Calculated properties

Compound, System, Method, Remark, ¹⁷O NMR quadrupolar coupling parameter C_Q [MHz]
InGaZnO4 quenched into the amorphous state at 3 K ps⁻¹, "O atom (bonded to 2 In, 1 Ga and 1 Zn; 3.26 Å from the defect) at an O vacancy holding one H (charge -1; as H on metal; the missing O was bonded to 1 Ga and 2 Zn; nearest metals Ga at 1.8 Å, Zn at 2.0 Å, Zn at 2.7 Å, Ga at 3.0 Å and Ga at 3.3 Å)", LAK on r2SCAN geometries, "such values missed their lab check; a learned potential made the glass; metals trap two of the electrons, and in HSE06 such forms are almost never as stable as charge +1; includes a lasting rearrangement of the glass", 2.28